{"formula": "W", "case": "-2.25% uniaxial strain along [111], other dimensions held", "xc": "DFT-LDA", "average v_F [10⁵ m/s]": 8.217}